DFT (PBEsol) run on CaPtCu(211) surface (space group Imma, No. 74) finished: surface energy per unit area = 1.27 J m-2
DFT (r2SCAN) run on VRh(110) surface (space group Cmmm, No. 65) finished: surface energy per unit area = 2.43 J m-2
DFT (r2SCAN) run on BaW2O6 (space group Cmcm), (001) surface finished: surface energy per unit area = 1.17 J m-2
DFT (r2SCAN) run on W11Al4 (space group P42/mnm), (111) surface finished: surface energy per unit area = 3.09 J m-2
DFT (r2SCAN) run on Zn₃BeS₄(110) surface (space group I4̄2m, No. 121) finished: surface energy per unit area = 0.58 J m-2
r2SCAN+U run on Sr2CoNbO6 (space group Fm-3m), (311) surface, no spin finished: surface energy per unit area = 1.58 J m-2
r2SCAN+rVV10 run on Y₃SnC(110) surface (space group Pm3̄m, No. 221) finished: surface energy per unit area = 1.49 J m-2
DFT (r2SCAN) run on Fe₆Ga₂Al(011̄6) surface (space group P3̄m1, No. 164) (remark: perhaps lowered by a distortion) finished: surface energy per unit area = 1.69 J m-2